formula & space group & system & theory & result & measured \\
\hline
nickel beryllium boride (Ni$_3$BeB) & Im-3, no. 204 & - & r2SCAN & density 6.65 g/cm3; crystal binding energy relative to isolated atoms 4.86 eV atom⁻¹; density of states at the Fermi level 0.446 per eV per atom & - \\
lanthanum bismuth sulfide (LaBi$_5$S$_8$) & Pm, no. 6 & - & r²SCAN+rVV10 & density 6.39 g/cm3; energy above the convex hull of competing phases 154 meV atom⁻¹; crystal binding energy relative to isolated atoms 3.62 eV atom⁻¹ & - \\
Na$_2$LiCuAl$_4$Si$_2$ & I4/mmm, no. 139 & - & r2SCAN & density 2.63 g/cm3; crystal binding energy relative to isolated atoms 3.26 eV atom⁻¹; density of states at the Fermi level 0.183 per eV per atom & - \\
half-Heusler UPtSn & - & - & r²SCAN+rVV10 & density 12.54 g/cm3; energy above the convex hull of competing phases 12 meV atom⁻¹; crystal binding energy relative to isolated atoms 5.92 eV atom⁻¹ & - \\
chalcopyrite CuAlTe$_2$ & - & - & r2SCAN & density 5.23 g/cm3; energy above the convex hull of competing phases -37 meV atom⁻¹; crystal binding energy relative to isolated atoms 3.43 eV atom⁻¹ & density 5.5 g/cm³ (chalcopyrite) \\
Sc$_{28}$InAs$_{24}$Te$_8$ & P-3m1, no. 164 & no spin & r²SCAN+rVV10 & density 5.12 g/cm3; crystal binding energy relative to isolated atoms 5.01 eV atom⁻¹; density of states at the Fermi level 0.118 per eV per atom & - \\
Sc2AsP & I41/amd & - & r2SCAN & density 4.13 g/cm3; energy above the convex hull of competing phases 7 meV atom⁻¹; crystal binding energy relative to isolated atoms 5.21 eV atom⁻¹; density of states at the Fermi level 0.11 per eV per atom & - \\
Rh3IrIn4 & Im-3m & - & r²SCAN+rVV10 & density 12.17 g/cm3; crystal binding energy relative to isolated atoms 4.86 eV atom⁻¹; density of states at the Fermi level 0.492 per eV per atom & - \\
loellingite FeAs$_2$ & - & - & r2SCAN & density 7.60 g/cm3; energy above the convex hull of competing phases -42 meV atom⁻¹; crystal binding energy relative to isolated atoms 3.60 eV atom⁻¹ & density 7.4 g/cm³ (loellingite) \\
lanthanum nickel germanide (LaNiGe$_3$) & I4mm, no. 107 & - & r2SCAN & density 7.34 g/cm3; energy above the convex hull of competing phases 12 meV atom⁻¹; crystal binding energy relative to isolated atoms 4.68 eV atom⁻¹; density of states at the Fermi level 0.22 per eV per atom & - \\
triclinic Sc17RuTaMo2O36 & P1, No. 1 & - & r2SCAN & density 4.66 g/cm3; energy above the convex hull of competing phases 33 meV atom⁻¹; crystal binding energy relative to isolated atoms 6.85 eV atom⁻¹ & - \\
triclinic GdGe39SbTe8Se31 & P1, No. 1 & - & r2SCAN & density 5.26 g/cm3; energy above the convex hull of competing phases 89 meV atom⁻¹; crystal binding energy relative to isolated atoms 3.35 eV atom⁻¹ & - \\
iron iridium silicide (FeIrSi) & Pnma, no. 62 & - & r2SCAN & density 11.20 g/cm3; energy above the convex hull of competing phases 72 meV atom⁻¹; crystal binding energy relative to isolated atoms 5.92 eV atom⁻¹; density of states at the Fermi level 0.15 per eV per atom & - \\
Sc3SiB4 & Pmmm & - & r2SCAN & density 3.67 g/cm3; energy above the convex hull of competing phases 118 meV atom⁻¹; crystal binding energy relative to isolated atoms 5.97 eV atom⁻¹; density of states at the Fermi level 0.31 per eV per atom & - \\
Li$_2$Te$_2$O$_5$ & Pbcn, no. 60 & - & r2SCAN & density 4.55 g/cm3; energy above the convex hull of competing phases 5 meV atom⁻¹; crystal binding energy relative to isolated atoms 3.97 eV atom⁻¹ & - \\
PbCu16Be7Ge7SiTe32 & P1 & - & HSEsol & density 6.06 g/cm3 & - \\
cobalt palladium aluminum telluride (Co$_{21}$PdAl$_{17}$Te$_2$) & I4mm, no. 107 & - & r2SCAN & density 6.76 g/cm3; energy above the convex hull of competing phases 56 meV atom⁻¹; crystal binding energy relative to isolated atoms 4.54 eV atom⁻¹; density of states at the Fermi level 0.31 per eV per atom & - \\
Na2ZnTiSe4 & I-42m & - & r²SCAN+rVV10 & density 4.35 g/cm3; energy above the convex hull of competing phases 80 meV atom⁻¹; crystal binding energy relative to isolated atoms 3.60 eV atom⁻¹ & - \\
monoclinic ZnB6N6 & Cm & - & r2SCAN & density 2.41 g/cm3; energy above the convex hull of competing phases 76 meV atom⁻¹; crystal binding energy relative to isolated atoms 6.38 eV atom⁻¹; density of states at the Fermi level 0.03 per eV per atom & - \\
Sr4Bi2Te & I-42d & - & r²SCAN+rVV10 & density 5.86 g/cm3; energy above the convex hull of competing phases -26 meV atom⁻¹; crystal binding energy relative to isolated atoms 3.60 eV atom⁻¹ & - \\
ordered MgSe$_{0.5}$S$_{0.5}$ & P6$_3$/mmc, no. 194 & - & r2SCAN & density 3.50 g/cm3; energy above the convex hull of competing phases 23 meV atom⁻¹; crystal binding energy relative to isolated atoms 3.78 eV atom⁻¹ & - \\
lutetium nickel germanide (LuNiGe) & Pnma, no. 62 & - & r2SCAN & density 10.22 g/cm3; energy above the convex hull of competing phases -54 meV atom⁻¹; crystal binding energy relative to isolated atoms 5.12 eV atom⁻¹; density of states at the Fermi level 0.45 per eV per atom & - \\
MoC & I41md & - & r2SCAN & density 8.67 g/cm3; energy above the convex hull of competing phases 22 meV atom⁻¹; crystal binding energy relative to isolated atoms 6.76 eV atom⁻¹; density of states at the Fermi level 0.14 per eV per atom & MoC (hexagonal): density 9.06 g/cm³ \\
BaPbO2 & C2/c & - & r2SCAN & density 7.80 g/cm3; energy above the convex hull of competing phases 57 meV atom⁻¹; crystal binding energy relative to isolated atoms 4.65 eV atom⁻¹ & - \\